porous organosilica glass (SiCOH) with Me/Si = 2/3 (simulation cell: Si27C18O45H54), one Ne atom, at the limiting aperture of a single model cell, centered 2.69 Å from the closest atom of the undeformed glass, with a nearest contact of 2.71 Å from diffusant Ne to network H
functional: rev-vdW-DF2 on r2SCAN+rVV10 geometries
remark: not checked against measurements; the glass is a bond-switching model; a lower path may be missing; the top is approximate, as no saddle converged
barrier to permeation (highest point of the easiest path through the glass, relative to the free gas): -0.04 eV
barrier to diffusion (highest point of the easiest path through the glass, relative to the lowest site): 0.05 eV

a-InZnO (In:Zn = 5:1), interstitial H (charge 0; as H on metal; nearest metals Zn at 1.9 Å, Zn at 2.8 Å, Zn at 3.0 Å, In at 3.0 Å and In at 3.1 Å)
functional: DFT-r2SCAN
remark: not checked against measurements; a learned potential made the glass; this form is never the stable one in HSE06
standard deviation of the whole ESR pattern from In, Ga and H hyperfine splittings: 21.4 mT
standard deviation of the whole ESR pattern from In, Ga and H hyperfine splittings (without the nucleus that adds most): 7.6 mT
participation ratio of the spin (as a share of a cell of about 170 atoms): 0.023